At the r2SCAN meta-GGA level, ordered Ga0.5Al0.5N (space group P4/mmm, #123) (-3% uniaxial strain along [100]) shows a volume of 8.7 Å³/atom.
At the PET-OMat-S (machine-learned potential) level, GaAlIn2S4 (space group Cm, #8) (+0.5% biaxial strain in the (010) plane) shows a volume of 25.1 Å³/atom.